Calculated properties

Formula  Functional  Remark  Segregation energy from its most stable site in bulk Cu (negative if bound) [eV]
In grain-boundary diffusion in fcc Cu along the Σ5 (310)[001] symmetric tilt boundary  DFT-PBEsol  the same calculation in r2SCAN missed its lab check  -1.07